First-principles data

[HSE] hexagonal VTiC₂(112̄0) surface (P6₃/mmc), film thickness 4.5 Å (remark: doubtful: the cells may be in different spin or electronic states, so their differences needn't come from the stated change): work function = 3.85 eV
[r2SCAN+D3(BJ)] orthorhombic WMg₂SrN₄ (Pmn2₁), neutral N vacancy (VN) (3-fold site), periodic cell with 32 atoms: total spin magnetic moment of the cell = 1 μB, largest on-site spin moment = 0.192 μB
[GGA-PBEsol] tetragonal AgAuPd₆ (P4/mmm), neutral Pd-on-Ag antisite (PdAg), periodic cell with 32 atoms: D(E) averaged from about 0.4 eV below to about 0.4 eV above EF = 1.360 states/eV per atom
[vdW-DF-C09] TaMo10 (C2/m), (100) surface, 5.6 Å film: work function = 3.40 eV
[HISS] cubic Cu₃AsS₄ (P4̄3m), As-site Ir (IrAs), substituted fraction x = 1/4: D(E) averaged from about 0.4 eV below to about 0.4 eV above EF = 0.015 states/eV per atom
[r2SCAN+SOC] CaZn3Ge2 (C2/m), (110) surface, 7.8 Å film: D(E) averaged from about 0.2 eV below to about 0.2 eV above EF = 0.205 states/eV per atom
[PET-OMat-S (machine-learned potential)] triclinic ordered Ta₀.₅Nb₀.₅Ir₂ (P1): mixing enthalpy with respect to C2/m TaIr₂ and C2/m NbIr₂ = -0.291 meV per atom
[BEEF-vdW] tetragonal GaAu₃Mg₄ (P4/mmm), Ga-site Si (SiGa), substituted fraction x = 1/4: D(E) averaged from about 0.4 eV below to about 0.4 eV above EF = 0.312 states/eV per atom
[GGA-PBEsol] monoclinic AlIn₅As₃Sb₃ (Pm), neutral In-on-As antisite (InAs) (site 1 of 3), periodic cell with 24 atoms (remark: doubtful): total spin magnetic moment of the cell = 0.016 μB
[r²SCAN] cubic yttrium oxide (Ia3̄), Y-site Sn (SnY) (site 1 of 2), substituted fraction x = 1/16: substitution energy = 6.98 eV
[HSE] orthorhombic zinc orthotitanate (Imma): computed largest spacing between adjacent energy levels near the Fermi level = 3.128 eV, computed energy gap between occupied and unoccupied states = 3.128 eV [measured: Zn2TiO4 (cubic inverse spinel, Fd-3m): optical gap = 3.44 eV (direct Tauc plot, phase assigned within multiphase powder, diffuse reflectance Tauc plot)]
[r²SCAN] monoclinic BiSbTe₂O₇ (C2) (remark: doubtful: the cell and its end members may not have kept one structure): mixing enthalpy with respect to C2/m Bi₂Te₂O₇ and C2/m Sb₂Te₂O₇ = -6.421 meV per atom
[HSE] monoclinic Zn₃Hg₂Se₃Te₂(010) surface (Cm), film thickness 8.5 Å: computed energy band gap = 1.97 eV
[SG4] LaGa4Al (Cmcm), (110) surface, 8.6 Å film: work function = 3.23 eV
[HSE06+D3] HgPF6Br (P1), sheet, 1 layer (remark: doubtful): electron affinity (EA) = 7.27 eV
[GGA-PBEsol] monoclinic GaIn₂P₂As (Cm), neutral P vacancy (VP) (site 1 of 4), 36-atom supercell, elemental reference states (remark: doubtful: it relaxed to a cell whose proportions differ from the given one's by over 8%): defect formation enthalpy ΔHf = 2.70 eV
[HISS] monoclinic Cr₅Te₆Se₂ (C2/m), Cr-site Mn (MnCr) (next to 1 Cr, 1 Se and 5 Te), substituted fraction x = 1/10: total spin magnetic moment of the cell = 29.23 μB, largest on-site spin moment = 4.152 μB
[HSE] Nb5TiC6 (C2/m), (010) surface, 4.7 Å film: D(E) averaged from about 0.2 eV below to about 0.2 eV above EF = 0.376 states/eV per atom
[PET-OMat-S+D3(BJ) (machine-learned potential)] rhombohedral Pb₂NaLiBr₆ (R3): bulk elastic modulus = 21 GPa
[HSEsol] FeCoPt (I4mm), (110) surface, 3.8 Å film (remark: doubtful: the cells may be in different spin or electronic states, so their differences needn't come from the stated change): magnetic moment per atom = 1.98 Bohr magnetons per atom
[HSE] tetragonal Pd₂CoFeP₂ (P4̄m2): computed energy band gap = 0.00 eV
[HSE] orthorhombic silver sulfide (Cmcm), Ag-site Pt (PtAg) (6-fold site), substituted fraction x = 1/16: computed largest spacing between adjacent energy levels near the Fermi level = 1.527 eV, computed energy gap between occupied and unoccupied states = 0.000 eV [measured: undoped Ag2S (α, monoclinic): band gap = 1.0 eV (298 K, approximate value)]
[SG4] monoclinic V₅TaC₆ (C2/m), neutral vanadium vacancy (Vac_V) (site 3 of 3), 36-atom supercell, elemental reference states (remark: doubtful: it includes the strain energy of another functional's geometry): defect formation enthalpy ΔHf = 5.24 eV
[HSE] Ga2Al9InP6Sb6 (P1), middle pair (remark: doubtful: the reference from which the result counts may be unsound): E(pair) − E(isolated defects) = 0.100 eV
[GGA-PBEsol] tetragonal AlAgSiS₄ (I4̄), Al-site Zn (ZnAl), substituted fraction x = 1/5 (remark: doubtful): substitution energy = 2.01 eV
[HSEsol] tetragonal Zn₄PtY₅(101) surface (P4/mmm), film thickness 6.9 Å: computed energy band gap = 0.00 eV
[MS-PBEl] monoclinic Ga₂Ba₄O (P2₁/m), Ga-site Si (SiGa) (7-fold site), substituted fraction x = 1/8: D(E) averaged from about 0.4 eV below to about 0.4 eV above EF = 0.706 states/eV per atom
[r²SCAN] Hf2CSb (R-3m), N substituting for C, 1 in 7: lattice parameter a = 3.439 Å, lattice parameter c = 20.51 Å, avg. dopant–NN distance (6 neighbors) = 2.297 Å, per-atom volume change ΔV/V0 = -0.497 %
[SOGGA] In2GaAlNP3 (Cm) (remark: doubtful: it includes the strain energy of another functional's geometry): mixing enthalpy with respect to R3m Ga₃AlNP₃ and R3m In₃AlNP₃ = -45.34 meV per atom
[r2SCAN+D3(BJ)] 2H-molybdenum diselenide (P6₃/mmc), Mo-site Ca (CaMo), doped with 25% calcium: computed energy gap between occupied and unoccupied states = 0.000 eV
[SOGGA11] NiAs-type TiSe (P63/mmc), V substituting for Ti, 1 in 18: D(E) averaged from about 0.4 eV below to about 0.4 eV above EF = 0.761 states/eV per atom
[rVV10] monoclinic GeSiS₃ (P2₁/c), two-dimensional crystal, 2 monolayers: electron affinity (EA) = 3.88 eV